Crystal	Case	Method	Remark	Result
a-SiO2 (4.1 OH/nm²)	reaction O-H* + Ti(NMe2)4 → O-Ti(NMe2)3* + HNMe2 (Ti(NMe2)4 = tetrakis(dimethylamido)titanium), 1.45 nm² cell, gas at 10 Pa	transition-state theory on rev-vdW-DF2//r²SCAN+rVV10	this method missed its lab check on sticking probabilities; a higher saddle may lie on the way; an unconfirmed saddle; one patch of a glass that a learned potential made; the saddle may be that of another motion; the slab has a lower form; with estimated vibrations	log10 of the net rate per site in s⁻¹, ignoring competing reactions (150 °C) 4.2; log10 of the net rate per site in s⁻¹, ignoring competing reactions (250 °C) 3.8; log10 of the net rate per site in s⁻¹, ignoring competing reactions (350 °C) 2.3; log10 of the net rate per site in s⁻¹, ignoring competing reactions (450 °C) 1.1
clean ruthenium (0001) surface	reaction Ta(NtBu)(NMe2)3 → Ta(NtBu)(NMe2)2* + NMe2* (Ta(NtBu)(NMe2)3 = (tert-butylimido)tris(dimethylamido)tantalum), 1.01 nm² cell, gas at 10 Pa	transition-state theory on r²SCAN+rVV10	this method missed its lab check on sticking probabilities; crowded by its periodic images; the product can fall back, so it assumes a further step that takes 1 s	log10 of the net rate per site in s⁻¹, ignoring competing reactions (150 °C) 4.1; log10 of the net rate per site in s⁻¹, ignoring competing reactions (250 °C) 3.9; log10 of the net rate per site in s⁻¹, ignoring competing reactions (350 °C) 3.7; log10 of the net rate per site in s⁻¹, ignoring competing reactions (450 °C) 3.4
a-Si3N4 surface bearing 4.3 NH2 groups and 4.3 NH groups per nm²	reaction C11H19O2* + H* → Hthd at a full inhibitor layer of 2,2,6,6-tetramethyl-3,5-heptanedione (enol) (bound by Hthd + NH2* → C11H19O2* + NH3; 1.7 per nm²), 1.16 nm² cell	transition-state theory on r²SCAN+rVV10	this method missed its lab check on layers' densities and losses; its edge-sharing tetrahedra may be unusually reactive; no saddle was found; one patch of a glass that a learned potential made; the slab has a lower form	log10 of the net rate per site in s⁻¹, ignoring competing reactions (150 °C) -26.9; log10 of the net rate per site in s⁻¹, ignoring competing reactions (250 °C) -18.2; log10 of the net rate per site in s⁻¹, ignoring competing reactions (350 °C) -12.3; log10 of the net rate per site in s⁻¹, ignoring competing reactions (450 °C) -8.0
a-HfO2 (6.7 OH/nm²)	reaction O-H* + Hf(NEtMe)4 → O-Hf(NEtMe)3* + HNEtMe (Hf(NEtMe)4 = tetrakis(ethylmethylamido)hafnium) at a full inhibitor layer of aniline (bound by aniline + OH* → C6H6N* + H2O; 4.2 per nm²), less one molecule per cell,, 1.19 nm² cell, gas at 10 Pa	transition-state theory on HSE06-D3(BJ)//r²SCAN+rVV10	not checked against measurements; a surface atom is drawn up, over an unknown barrier; an unconfirmed saddle; crowded by its periodic images; one patch of a glass that a learned potential made; with estimated vibrations	log10 of the net rate per site in s⁻¹, ignoring competing reactions (150 °C) -10.1; log10 of the net rate per site in s⁻¹, ignoring competing reactions (250 °C) -8.9; log10 of the net rate per site in s⁻¹, ignoring competing reactions (350 °C) -8.1
a-Al2O3 (7.2 OH/nm²)	reaction O-[C3H9Si]* + AlMe2(OiPr) → O-AlMe(OiPr)* + [C3H9Si]Me (AlMe2(OiPr) = isopropoxodimethylaluminium) at a full inhibitor layer of (dimethylamino)trimethylsilane (bound by SiMe3(NMe2) + H* → SiC3H9* + C2H7N; 2.7 per nm²), 1.11 nm² cell, gas at 10 Pa	transition-state theory on rev-vdW-DF2//r²SCAN+rVV10	not checked against measurements; one patch of a glass that a learned potential made; the slab has a lower form; with estimated vibrations	log10 of the net rate per site in s⁻¹, ignoring competing reactions (150 °C) -12.0; log10 of the net rate per site in s⁻¹, ignoring competing reactions (250 °C) -10.9; log10 of the net rate per site in s⁻¹, ignoring competing reactions (350 °C) -10.1
clean tungsten (110) surface	reaction Zr(NMe2)4 → C8H23N4Zr* + H* (by C-H scission; Zr(NMe2)4 = tetrakis(dimethylamido)zirconium) at a full inhibitor layer of (dimethylamino)trimethylsilane (bound by SiMe3(NMe2) → SiC5H14N* + ½ H2; 2.0 per nm²), 1.48 nm² cell, gas at 10 Pa	transition-state theory on rev-vdW-DF2//r²SCAN+rVV10	not checked against measurements; a product has no bond to the surface, and might desorb; an unconfirmed saddle; assumes that the H is carried off; the inhibitors move aside, over an unknown barrier; with estimated vibrations	log10 of the net rate per site in s⁻¹, ignoring competing reactions (150 °C) -10.4; log10 of the net rate per site in s⁻¹, ignoring competing reactions (250 °C) -9.8; log10 of the net rate per site in s⁻¹, ignoring competing reactions (350 °C) -9.4
clean molybdenum (110) surface	reaction [C4H9S]* + Mo(cht)(CO)3 → [C4H9S]Mo(cht)(CO)2* + CO (Mo(cht)(CO)3 = tricarbonyl(cycloheptatriene)molybdenum) at a full inhibitor layer of butanethiol (bound by BuSH → C4H9S* + ½ H2; 5.9 per nm²), less one molecule per cell,, 1.54 nm² cell, gas at 10 Pa	transition-state theory on optB88-vdW//r²SCAN+rVV10	not checked against measurements; a structure isn't fully relaxed; from a constrained structure, not a true saddle; the final products' energy is unknown; with estimated vibrations	log10 of the net rate per site in s⁻¹, ignoring competing reactions (150 °C) -52.9; log10 of the net rate per site in s⁻¹, ignoring competing reactions (250 °C) -43.5; log10 of the net rate per site in s⁻¹, ignoring competing reactions (350 °C) -37.1